DFT results

HSE06 predicts that tetragonal Sr3Fe2O4Cl2 [I4/mmm] has a mean atomic volume of 16.2 Å^3/atom.